compound  system  method  remark  barrier height measured from the adsorbed state [eV]  transition-state energy referenced to the reactants at infinite separation [eV]
TiN (100), bare  reaction AlH3(NMe3) → AlH2(NMe3)* + H* (AlH3(NMe3) = trihydrido(trimethylamine)aluminium), supercell area of 1.16 nm²  rev-vdW-DF2//r2SCAN+rVV10  r2SCAN+rVV10 missed its lab check on barriers; its electronic state is in doubt  1.41  -0.45
chlorinated monoclinic HfO2(-111), with 2.3 terminal Cl and 6.9 bridging Cl per nm²  reaction Cl* + Hf(MeCp)2Me(OMe) → OMe* + Hf(MeCp)2MeCl (Hf(MeCp)2Me(OMe) = methoxo(methyl)bis(methylcyclopentadienyl)hafnium), 1.31 nm² cell  optB88-vdW//r2SCAN+rVV10  r2SCAN+rVV10 missed its lab check on barriers; includes the strain of a crowded layer  1.76  0.81